Computed values

nitinol (TiNi) (Cmcm) (cell parameters taken from ZrNi) was studied in r2SCAN, where its density of states within about 0.2 eV of the Fermi level equals 0.819 states/eV per atom and its mean Fermi velocity equals 2.552 10⁵ m/s.
CCrS (Pmn2$_1$) (-1% axial strain in the [001] direction) was studied in r2SCAN, where its density of states within about 0.2 eV of the Fermi level equals 0.587 states/eV per atom.
NaEuGa6 (P4/mmm) was studied in PBE (remark: doubtful), where its density of states within about 0.2 eV of the Fermi level equals 0.560 states/eV per atom and its spin polarisation near the Fermi level equals 23.04 %.
Within PBEsol, C$_2$N$_3$Nb$_4$V (Cm) (ε$_{biax}$ = -1% in the (001) plane) is found to have a density of states within about 0.2 eV of the Fermi level of 0.466 states/eV per atom, an energy relative to the unstrained cell of 4.194 meV/atom and a mean in-plane stress, positive in tension of -6.266 GPa.
BaPPd$_2$Sb (P4mm) was studied in SCAN (remark: doubtful), where its density of states within about 0.2 eV of the Fermi level equals 0.324 states/eV per atom.
AsBiLu$_2$ (R$\bar{3}$m) (cell parameters taken from Lu$_2$PBi) was studied in PBE+D3, where its density of states within about 0.2 eV of the Fermi level equals 0.209 states/eV per atom and its mean Fermi velocity equals 6.962 10⁵ m/s.
Cu$_2$TiZr (Amm2) (ε$_{biax}$ = +0.8% in the (100) plane) was studied in PBEsol, where its density of states within about 0.2 eV of the Fermi level equals 1.159 states/eV per atom, its mean Fermi velocity equals 1.959 10⁵ m/s, its energy relative to the unstrained cell equals 0.741 meV/atom and its mean in-plane stress, positive in tension equals 1.363 GPa.
C$_2$HfNb (R$\bar{3}$m) was studied in PBE, where its density of states within about 0.2 eV of the Fermi level equals 0.324 states/eV per atom and its mean Fermi velocity equals 6.286 10⁵ m/s.
AuCoIn$_2$Li$_4$ (R3m) (cell parameters taken from Li$_4$CoCuIn$_2$) was studied in PBE, where its density of states within about 0.2 eV of the Fermi level equals 0.483 states/eV per atom.
Within PBE, Bi$_2$LaLi (P4/nmm) (+1.5% strain along [110], no Poisson relaxation) (remark: doubtful) is found to have a density of states within about 0.2 eV of the Fermi level of 0.337 states/eV per atom.
Co$_6$NbTi (P4/mmm) (-1% axial strain in the [001] direction) was studied in PBE, where its density of states within about 0.2 eV of the Fermi level equals 1.092 states/eV per atom.
Within LDA, C$_3$GePb$_2$ (P3m1) is found to have a density of states within about 0.2 eV of the Fermi level of 0.295 states/eV per atom.
Within PBE+D3, Au$_3$In$_2$Sn (C2/m) is found to have a density of states within about 0.2 eV of the Fermi level of 0.295 states/eV per atom.
LiPt$_2$Sn (Fm$\bar{3}$m) was studied in PBEsol, where its density of states within about 0.2 eV of the Fermi level equals 0.439 states/eV per atom and its mean Fermi velocity equals 7.865 10⁵ m/s.
Within AM05, AlB2-type scandium diboride (under an applied pressure of 6 GPa) is found to have a density of states within about 0.2 eV of the Fermi level of 0.307 states/eV per atom and a mean Fermi velocity of 6.109 10⁵ m/s.
Within PBEsol, Gd$_2$O$_2$Y (I4/mmm) is found to have a density of states within about 0.2 eV of the Fermi level of 1.050 states/eV per atom, a spin polarisation near the Fermi level of -22.61 % and a largest spin moment on one atom of 6.785 μB.